Computed values

With HSE06 at r2SCAN's lattice, we obtain for O on C's site next to O on C's site in 3C-SiC (F-43m) (3C polytype, charge +2, Cs symmetry) a ⟨d(O–Si)⟩ (3 neighbors, defect O with the smaller minimum O–Si distance) of 1.806 angstrom and a mean O–Si distance over 3 neighbors of the defect O with the longer nearest-Si distance of 1.861 angstrom.